With r²SCAN+rVV10, we obtain for the reaction O-GaEt2* + H2 → O-GaHEt* + C2H6 (co-reactant's ligand exchange; following O-H* + GaEt3 → O-GaEt2* + C2H6; the grafted Ga is bonded to one O and one OH of the surface) on α-cristobalite SiO2(101) with a single-silanol density of 4.9 nm⁻² (simulation cell of area 1.63 nm²) a vacuum-referenced highest occupied level of the unreacted slab of -6.14 eV, a slab LUMO energy relative to vacuum before the reaction step of -1.47 eV and an outward dipole change Δμ per cell (TS − initial surface) of 0.20 e Å.